Calculated properties

We ran r²SCAN on a (11-20) slab of Ni2Co3Rh in P3m1 (7.6 Å thick layer) and found that its N(E) within ~0.2 eV of E_F is 0.937 states/eV per atom, its near-E_F spin polarization is -55.45 % and its largest on-site spin moment is 2.175 μB.

We ran PET-OMat-S (machine-learned potential) on a (010) slab of AlAg2Te3 in Cc (19.9 Å thick layer) and found that its surface energy σ is 0.3 J m⁻².

When the (110) surface of Y5Pd4In in P4/mmm (9.9 Å film) is calculated with r2SCAN+SOC, the work function φ is 3.2 eV.

We ran SevenNet-l3i5 (machine-learned potential) on willemite-type Zn2GeO4 and found that its E_form is -1.6 eV/atom.

We ran PBEsol on a (100) slab of GaCd2AgO4 in I-42m (7.7 Å thick layer) and found that its electron affinity χ is 6.2 eV.

We ran MACE-MPA-0+D3(BJ) (machine-learned potential) on a Mn-for-In substitution (Mn_{In}) (site 2 of 2) in In2Te5 in P1 (site fraction 1/8) (remark: doubtful) and found that its substitution energy E_sub is 0.6 eV.

We ran HISS on ordered GaP0.6As0.4 in Imm2 and found that its calculated smallest valence-to-conduction band gap at the same k-point is 2.389 eV. Measurements on GaP0.6As0.4 (alloy, F-43m) find a smallest direct gap of 2.16 eV (polycrystal, 1e+17 carriers per cm³, 300 K, electroreflectance).

When a P-for-Mg substitution (P_{Mg}) in rock-salt MgSe in Fm-3m (site fraction 1/16) is calculated with optB88-vdW (remark: doubtful: it includes the strain energy of another functional's geometry), the substitution energy E_sub is 4.6 eV.